Calculated properties

reaction Ru(Cp)* + O* → Ru* + cyclo[CH(O)CHCHCHCH]* on Ru(0001) by harmonic transition-state theory on RPBE//rev-vdW-DF2 (remark: the saddle is only one stage's, and another may be higher; DFT didn't follow the whole path) → 200 °C forward rate constant per site at unit coverages, log10(k/s⁻¹) -21.2, 300 °C forward rate constant per site at unit coverages, log10(k/s⁻¹) -15.6, 400 °C forward rate constant per site at unit coverages, log10(k/s⁻¹) -11.6, log₁₀(k_−1/s⁻¹), reverse step, per site with θ = 1 for each reacting adsorbate, T = 300 °C 2.9